## monoclinic Hf2ZrTiO8 (space group P2/m, no. 10), uniaxial strain ∥ [001]: +0.5%
SevenNet-0+D3(BJ) (machine-learned potential) results
atomic volume: 12.2 Å³/atom

## alpha-PbO2-type GeO2 (space group Pbcn)
PBE results
remark: doubtful: it includes the strain energy of another functional's geometry
formation energy per atom: -1.52 eV per atom
observed: GeO2 (phase not stated): formation enthalpy -580 kJ/mol (298 K)

## ZrTiSe4 (space group P-4m2), at 4.5 GPa
PBE results
remark: doubtful
electronic DOS in a window of about ±0.2 eV centered on the Fermi energy: 0.121 states/eV per atom

## InGa2AlAs4 (space group Pm), +0.8% uniaxial strain along [010]
PET-MAD-S 1.6 (machine-learned potential) results
atomic volume: 24.3 Å³/atom

## YFe2CoH6 (space group Amm2)
PBEsol results
calculated energy band gap: 0.00 eV

## VSnSe4 (space group P-3m1)
r²SCAN results
electronic DOS in a window of about ±0.2 eV centered on the Fermi energy: 0.443 states/eV per atom
spin polarization P close to the Fermi level: 71.25 %
max. atomic spin moment ms: 1.533 μ_B

## cubic TiMo (space group Pm-3m, no. 221)
SevenNet-0 (machine-learned potential) results
polycrystalline longitudinal sound velocity: 5.631 km/s
transverse sound velocity vt of the polycrystalline aggregate: 2.156 km/s
Debye characteristic temperature from elastic data: 290.1 K

## tetragonal TiVO4 (space group I41md, no. 109)
PBEsol results
formation energy per atom: -2.79 eV per atom

## tetragonal Hf3GeO8 (space group P4/mmm, no. 123)
r²SCAN results
formation energy per atom: -3.00 eV per atom

## inverse spinel Mg2SnO4 (space group Imma)
LAK results
conduction-band effective mass: 0.32 m₀

## hexagonal NbW3Se8 (space group P-6m2, no. 187), (0001) plane strained biaxially by +2%
rVV10 results
electronic DOS in a window of about ±0.4 eV centered on the Fermi energy: 0.244 states/eV per atom
strain energy: 10.35 meV/atom
average of the two in-plane principal stresses (tension taken as positive): 3.687 GPa

## tetragonal SrTi2GeO6 (space group P4/mmm, no. 123), at 4 GPa
mBJ results
remark: doubtful
conduction-band effective mass: 0.74 m₀

## CoNiGeSi (space group P21), -0.8% biaxial strain in the (001) plane
SevenNet-l3i5 (machine-learned potential) results
atomic volume: 11.9 Å³/atom

## cubic MgPt (space group P213, no. 198)
PBEsol results
atomic volume: 15.9 Å³/atom

## trigonal Zn2HgSTe2 (space group P3m1, no. 156)
PET-MAD-S 1.6 (machine-learned potential) results
lowest q = 0 optical phonon frequency ν_opt (minus sign if imaginary): 27.65 cm⁻¹

## tetragonal HfZrN2 (space group P4/nmm, no. 129), (110) plane strained biaxially by -3.6%
PBEsol results
ε⊥ (normal to the (110) plane): 1.496 %